Computed values

r2SCAN+rVV10 run on Ru(0001), with a quarter layer of O in hcp hollows (2×2), B atom (in BH2; bonded to 2 H, and to O and 3 Ru of the surface) of reacted BH3 (split into BH2 (on O and Ru) and H (on Ru)), coverage 0.99 per nm² (remark: other products may be lower) finished: shortest B–H bond length = 1.38 Å, distance from B to its farthest bonded H neighbor = 1.39 Å, adsorbate–surface B–O bond length = 1.32 Å, shortest B–Ru bond length to the surface = 2.24 Å, B-Ru bond length to surface (max) = 2.26 Å, vertical offset Δz from the highest non-H atom of the pre-adsorption surface = 0.4 Å
r2SCAN+rVV10 run on clean (010)-oriented NiSi surface (Pnma convention, b shorter than a and c), B atom (bonded to 4 H and B) of intact adsorbed B2H6, coverage 0.89 per nm² (remark: the thin slab distorts; the surface is metastable, as it has a lower form; at best metastable, as a reacted form is lower; a bond of the surface opens) finished: shortest B–H bond length = 1.19 Å, distance from B to its farthest bonded H neighbor = 1.31 Å, r(B-B) = 1.78 Å, vertical offset Δz from the highest non-H atom of the pre-adsorption surface = 3.5 Å
r2SCAN+rVV10 run on hydroxylated m-ZrO2(-111) at a bridging OH coverage of 4.5 nm⁻², B atom (in B2H6; bonded to 3 H, and to O of the surface) of reacted B2H6 (rearranged), coverage 0.75 per nm² (remark: other products may be lower) finished: shortest B–H bond length = 1.20 Å, distance from B to its farthest bonded H neighbor = 1.32 Å, adsorbate–surface B–O bond length = 1.46 Å, vertical offset Δz from the highest non-H atom of the pre-adsorption surface = 0.6 Å
r2SCAN+rVV10 run on clean RuAl(110), B atom (bonded to 4 H and B) of intact adsorbed B2H6, coverage 1.00 per nm² (remark: at best metastable, as a reacted form is lower) finished: shortest B–H bond length = 1.19 Å, distance from B to its farthest bonded H neighbor = 1.31 Å, r(B-B) = 1.74 Å, vertical offset Δz from the highest non-H atom of the pre-adsorption surface = 4.1 Å